Computed values

MgZn5S3Te3 (P3m1, no. 156)
functional: DFT (LDA)
calculated largest energy gap near the Fermi level: 0.298 eV
calculated HOMO-LUMO gap: 0.298 eV

tetragonal SrMoO4, silver replacing strontium (AgSr), 1 in 4
functional: DD-r2SCANH
calculated largest energy gap near the Fermi level: 3.322 eV
calculated HOMO-LUMO gap: 2.785 eV
M_tot per cell: 1 Bohr magnetons
largest atomic spin magnetic moment: 0.564 Bohr magnetons

Ni2Sn3, (0001) film, about 12 Å thick, with Ge for the outermost Sn
functional: DFT-PBEsol
remark: doubtful
electronic density of states near the Fermi level (within about 0.2 eV): 0.500 states/eV per atom

Zr3Ga7 (C2/m), (100) surface, 15.0 Å film
functional: DFT-PBEsol
vacuum work function: 4.0 eV

CaPdPtGe2 (I-4m2, no. 119), (100) facet, 6.4 Å film
functional: DFT-PBEsol
γ_surf: 1.1 J m⁻²

CrPd14Te (P4/mmm, no. 123), neutral tellurium-on-palladium antisite (TePd) (site 3 of 5), 32-atom cell
functional: DFT-PBEsol
electronic density of states near the Fermi level (within about 0.4 eV): 1.068 states/eV per atom
near-EF spin polarization: 18.58 %
largest atomic spin magnetic moment: 2.970 Bohr magnetons

YSc2Al6 (P6/mmm, no. 191)
functional: PET-OMat-S (machine-learned potential)
GH: 61.98 GPa
E_VRH: 147.1 GPa
elastic modulus C11: 169.3 GPa
elastic modulus C12: 47.00 GPa
elastic modulus C13: 39.17 GPa
elastic modulus C33: 124.0 GPa

Ca4Zn3Sn (R-3m, no. 166), gallium replacing zinc (GaZn) (8-fold site), 1 in 12
functional: DFT-r2SCAN
electronic density of states near the Fermi level (within about 0.4 eV): 0.522 states/eV per atom

V3Cr2 (I4/mmm, no. 139), copper replacing chromium (Cu_Cr), 1 in 10
functional: MACE-MPA-0 (machine-learned potential)
energy of substitution: 0.9 eV

Cr (Pm-3n), (001) surface, 10.7 Å film
functional: DFT-r2SCAN
mean distance to the closest neighbouring atom: 2.301 Å
film thickness measured between the outermost atomic centers: 8.898 Å

YPt2GaGe (P4/nmm, no. 129), (100) facet, 8.3 Å film
functional: BEEF-vdW
remark: doubtful
electronic density of states near the Fermi level (within about 0.2 eV): 0.489 states/eV per atom

La6Rh2CoAu (R3), Ir substituting for Rh (next to 1 Au and 6 La), 1 in 8
functional: DFT-HSE06
energy of substitution: 0.0 eV

Sn2S3Se (P-1, no. 2), ultrathin sheet, 1 layer
functional: DFT (LDA)
VBM depth below vacuum: 6.7 eV

BaSr2Pd (Cmcm, no. 63), hafnium replacing strontium (HfSr), 1 in 12
functional: DFT-r2SCAN
average distance from the impurity site to the 2 nearest atoms: 2.577 Å
ΔV/V (per-atom volumes): -0.224 %

V3C (Cmcm, no. 63), silicon replacing carbon (Si_C), 1 in 6
functional: DFT-HSE06
energy of substitution: 1.4 eV

BaPdCuGa2 (P4/nmm)
functional: DFT-PBEsol
mean atomic volume: 20 Å³ per atom

YRhZn4 (F-43m, no. 216), hafnium replacing yttrium (HfY), 1 in 4
functional: DFT-r2SCAN
remark: doubtful
M_tot per cell: 0.333 Bohr magnetons
largest atomic spin magnetic moment: 0.059 Bohr magnetons

TiNb2Cu (P4mm, no. 99), (110) facet, 9.2 Å film
functional: DFT-PBEsol
electronic density of states near the Fermi level (within about 0.2 eV): 1.060 states/eV per atom

ScAsS (P4/nmm, no. 129), (100) facet, 7.3 Å film
functional: DFT-r2SCAN
VBM depth below vacuum: 5.1 eV

TiMoGe4 (C2/m, no. 12), vanadium replacing titanium, 1 in 6
functional: HSEsol
electronic density of states near the Fermi level (within about 0.4 eV): 0.261 states/eV per atom

Mn2Fe3Ge3 (R-3m, no. 166)
functional: DFT-PBEsol
remark: doubtful
E_mix (ref. Mn5Ge3 and Fe5Ge3, both Im-3m): -46.83 meV/atom
GH: 118.2 GPa
E_VRH: 302.0 GPa
highest Γ-point phonon frequency of the simulation cell: 327.4 cm⁻¹
ν_VRH: 0.278
longitudinal wave velocity of the polycrystalline aggregate: 6.505 km/s

Co2PtPd (P4/nmm, no. 129)
functional: EAM (force field)
remark: without LO-TO splitting
maximum zone-center phonon frequency (no LO-TO splitting): 276 cm⁻¹

TiMnRuAl (F-43m, no. 216), cobalt replacing manganese (CoMn), 1 in 8
functional: DFT-PBEsol
electronic density of states near the Fermi level (within about 0.4 eV): 0.739 states/eV per atom
near-EF spin polarization: -73.63 %
largest atomic spin magnetic moment: 2.312 Bohr magnetons

Mg4Zn4S7Se (Pm), neutral S vacancy (site 7 of 7), 32-atom cell
functional: DSH
calculated largest energy gap near the Fermi level: 2.637 eV
calculated HOMO-LUMO gap: 2.637 eV

Zr10Mo10B2C13 (P1, no. 1), far pair
functional: DFT-r2SCAN
lattice constant a: 7.337 Å
b-axis lattice constant: 8.101 Å
c-axis length: 8.463 Å
shortest B···B pair distance d_min: 4.734 Å

Li6NCl3 (P-3m1, no. 164), (11-20) facet, 3.6 Å film
functional: HSE12
VBM depth below vacuum: 4.2 eV

Y3Rh2AuIn3 (P31m, no. 157), neutral rhodium vacancy (VRh), 27-atom cell, from the pure elements
functional: DFT-HSE06
remark: doubtful: it includes the strain energy of another functional's geometry
E_form: 1.9 eV

VSn2Pt2Se10 (P-3m1), neutral V-on-Pt antisite, 45-atom cell
functional: HSE06+D3(BJ)
M_tot per cell: 6.348 Bohr magnetons
largest atomic spin magnetic moment: 1.941 Bohr magnetons

Mg4Sc5Al (P4/mmm, no. 123), neutral scandium-on-aluminum antisite (ScAl), 40-atom cell
functional: DFT-r2SCAN
electronic density of states near the Fermi level (within about 0.4 eV): 0.987 states/eV per atom

PdHg (P213, no. 198), (110) facet, 11.0 Å film
functional: DFT-r2SCAN
vacuum work function: 4.5 eV

Sc4CoAl3 (P4/mmm), Ru substituting for Co, 1 in 4
functional: DFT-r2SCAN
lattice constant a: 3.297 Å
c-axis length: 13.58 Å
average distance from the impurity site to the 8 nearest atoms: 2.774 Å
ΔV/V (per-atom volumes): 0.221 %

In5Ga2P5As2 (Imm2, no. 44), neutral gallium vacancy (VGa) (next to 4 P), 28-atom cell, from the pure elements
functional: optPBE-vdW
remark: doubtful: it includes the strain energy of another functional's geometry
E_form: 3.9 eV